Simulation summary

1. a-In–Ga–Zn–O with cation ratio In:Ga:Zn = 2:1:1, In atom (neighbours O at 2.11, 2.13, 2.16, 2.18 and 2.34 Å; nearest metal Zn at 2.96 Å; 2.08 Å from the defect) with the most spin in its sphere at an O vacancy (charge +1; the missing O was bonded to 3 In and 1 Zn; nearest metals In at 2.1 Å, Zn at 2.2 Å, In at 2.2 Å, In at 2.6 Å and Ga at 3.3 Å): HSE06 on r2SCAN geometries (remark: a learned potential made the glass; it may ionize in a larger cell; this form is never the stable one in HSE06) s-orbital spin population in the atom's PAW sphere 0.062 electrons, p component of the local spin magnetization in the PAW sphere 0.038 electrons, spin-up minus spin-down d occupation in the atom's PAW sphere 0.008 electrons
2. gaseous GaHF2, name: difluorohydridogallium: B2GP-PLYP-D3(BJ)//ωB97X-D3(BJ) vertical ionization energy 13.33 eV
3. F-decorated •Si≡Si_3 center in the near-interface region of a HfO2/Si(001) stack, d = 0.7 Å into Si, interface 2: lower Si(001)/HfO2: r²SCAN (remark: one site in one model; shallow levels aren't counted; a lower structure may be missing; the passivant also bonds to other atoms) stable charge state throughout the Si band gap 0.00 e
4. antipolar orthorhombic (Pbca) Hf0.5Zr0.5O2 with Sc on 6.25% of cation sites, compensating vacancies on 1.56% and uncompensated vacancies on 3.12% of O sites, 0 GPa, Hf15Zr15Sc2O61 quasirandom supercell, single configuration: r²SCAN (remark: not checked against measurements) minimum pseudocubic lattice parameter 5.033 Å, intermediate pseudo-cubic cell parameter 5.068 Å, longest pseudocubic axis 5.240 Å
5. Ag_i in amorphous As2Se3, in the 0 charge state, mean over the most stable site of each cell: r²SCAN (remark: this method missed its lab check; a learned potential made the glass; charge or spin leaves the guest in some cells; the guest binds to a flaw of the glass in some cells) minimum interatomic distance to Ag 2.58 Å
6. single gas-phase pair of neutral Mn and Pt atoms, lowest-lying state found, unrestricted orbitals: scalar-relativistic CCSD(T) (remark: unlike r2SCAN's) Nα − Nβ at R = 1.4 Å 1
7. CH2CCHCCH adsorbed on Ni/Si-terminated NiSi(010) (axes b < a < c): detailed balance with unit sticking on RPBE//rev-vdW-DF2 (remark: the same calculation in rev-vdW-DF2 missed its lab check on binding energies) log₁₀ of the desorption rate coefficient in s⁻¹ at 200 °C -11.2, log₁₀ of the desorption rate coefficient in s⁻¹ at 300 °C -5.6, log₁₀ of the desorption rate coefficient in s⁻¹ at 400 °C -1.6
8. lone Cu adatom on an Pt-doped Cu(100) surface (1/4 of top-layer sites substituted): transition-state theory on PBEsol with r2SCAN+rVV10's prefactor (remark: not checked against measurements; the added element's arrangement is assumed) adatom hop rate per path along the easy diffusion direction at 25 °C 100 s⁻¹, adatom hop rate per path along the easy diffusion direction at 100 °C 14000 s⁻¹, adatom hop rate per path along the easy diffusion direction at 250 °C 3.5e+06 s⁻¹, adatom hop rate per path along the easy diffusion direction at 400 °C 7.7e+07 s⁻¹
9. breaking of the silicon-silicon bond in Si(SiH3)2(OH)-SiH3 (a molecular model of silicon) by HF under aqueous conditions, with 4 extra explicit water molecules and 1 M etchant, via an associative route: ωB97M-V/SMD//B3LYP-D4 (remark: this method missed its lab check) ΔG(separated reactants → product complex) at 25 °C -82.7 kJ/mol
10. a-In–Ga–Zn–O with cation ratio In:Ga:Zn = 1:3:2, Ga atom (neighbours O at 1.80, 1.83, 1.87 and 1.91 Å; nearest metal Zn at 3.05 Å; 4.17 Å from the defect) at an O vacancy (charge +1; the missing O was bonded to 1 In, 1 Ga and 1 Zn; nearest metals Ga at 1.7 Å, Zn at 2.0 Å, In at 2.5 Å, Ga at 3.1 Å and In at 3.5 Å): LAK on r2SCAN geometries (remark: a learned potential made the glass; this form is never the stable one in HSE06) s-orbital spin population in the atom's PAW sphere 0.003 electrons, p component of the local spin magnetization in the PAW sphere 0.005 electrons, spin-up minus spin-down d occupation in the atom's PAW sphere 0.002 electrons
11. gas-phase ion-pair formation e⁻ + Co(allyl)(CO)3 → Co(CO)3⁺ + allyl⁻ + e⁻: B2GP-PLYP-D3(BJ)//ωB97X-D3(BJ) (remark: not checked against measurements; the double hybrid and the other functionals disagree) thermochemical onset at 0 K 10.72 eV
12. tetragonal P42/nmc ZrO2 with Pr substituting 6.25% of the cation sites and charge-compensating vacancies on 1.56% of the O sites, 0 GPa, Zr30Pr2O63 quasirandom supercell, single configuration: HSE06 (remark: the same calculation in r2SCAN+rVV10 missed its lab check) mean static dielectric constant at fixed strain 61.8, smallest principal component of the clamped static dielectric tensor 20.7, intermediate principal value of the clamped static dielectric tensor 61.6, highest principal component of the static clamped-strain permittivity 103.1